Calculated properties

diffusion of the Al vacancy along the Σ9 (221)[1-10] symmetric tilt grain boundary in CsCl-type RuAl by GGA-PBEsol (remark: not checked against measurements; not relaxed in its magnetic state) → segregation energy relative to the same defect in bulk RuAl (negative = favourable) -1.22 eV